crystal; symmetry; functional; remark; result
La2ZnAl3; Fmmm; r2SCAN; -; "Drude plasma frequency 3.05 eV; r.m.s. Fermi speed 3.73 ×10⁵ m/s; ρ·λ 21.8 ×10⁻¹⁶ Ω m²; lowest plasma frequency ωp 2.99 eV; ωp,max 3.16 eV; ρλ product along the best axis 20.2 ×10⁻¹⁶ Ω m²"
BaSrPd; Imma; r2SCAN; -; "ħω_p (intraband, unscreened) 2.24 eV; minimum principal-axis bare plasma energy ħω_p,min 2.09 eV; energy of the lowest-lying plasmon 6.20 eV; plasmonic quality factor −ε1/ε2 at 633 nm 0.44; solar-weighted absorptance of an optically thick sample 48 %; daylight transmittance of a 10 nm film 52 %"
Ag2TeO4; Pbam, #55; HSE06; -; "computed smallest direct band-gap energy Eg,dir 0.95 eV; computed Eg (with SOC) 0.89 eV; computed smallest direct gap including spin–orbit coupling (SOC) 0.94 eV"
Sn2CuTi6; P-62m, #189; r2SCAN; -; "Vzz(Cu) 4.25 ×10²¹ V/m²; EFG asymmetry parameter η at the Cu site 0.00; Cu quadrupolar coupling magnitude 22.6 MHz; highest zero-field quadrupole resonance frequency of the Cu nuclei 11.3 MHz; Vzz(Sn) 16.7 ×10²¹ V/m²; EFG asymmetry parameter η at the Sn site 0.00"
ZrSrF6; Fm-3m, #225; r2SCAN; -; atomic volume 22 A^3/atom
LaPtGe3; I4mm; r2SCAN; -; mean interband ε″ (800–2500 nm) 24
NiV2Se6; C2/m; r2SCAN+rVV10; -; "ħω_p (intraband, unscreened) 1.96 eV; minimum principal-axis bare plasma energy ħω_p,min 0.59 eV; energy of the lowest-lying plasmon 20.84 eV; solar-weighted absorptance of an optically thick sample 57 %; daylight transmittance of a 10 nm film 32 %; hyperbolic bandwidth 0.06 eV"
SnNaSbTe3; P3m1, #156; r2SCAN+rVV10; -; "5s orbital population per Te atom (occupied states) 1.8; centre of gravity of the occupied Te 5s states with respect to the top of the valence band -11.12 eV; 5p orbital population per Te atom (occupied states) 4.5; centre of gravity of the occupied Te 5p states with respect to the top of the valence band -2.52 eV"
Mn6MoTi5; Immm, #71; r2SCAN; metallic, and in good metals electrons carry most of the heat; "bulk modulus divided by modulus of rigidity 2.37; compressional wave velocity 5.61 km s⁻¹; transverse speed of sound 2.91 km s⁻¹; Debye sound velocity vD 3.26 km s⁻¹; T_Debye 409 K; theoretical minimum κL 1.1 W m-1 K-1"
MgK6Te4; P6_3mc, #186; r2SCAN+rVV10; -; computed smallest direct gap including spin–orbit coupling (SOC) 2.13 eV
AgKSeCl6; P312, #149; r2SCAN+rVV10; -; "average Bader volume of K 21.8 Å3; average Bader volume of Ag 19.6 Å3; average Bader volume of Se 13.6 Å3; average Bader volume of Cl 32.0 Å3"
Ca7Si3N2; P2/m; r2SCAN; -; "rigidity modulus 38.5 GPa; modulus of elasticity in tension 92.9 GPa; Poisson's ratio 0.21; calculated density 2.46 g/cm³; inverse volume compressibility 52.3 GPa; universal anisotropy index A^U 0.24"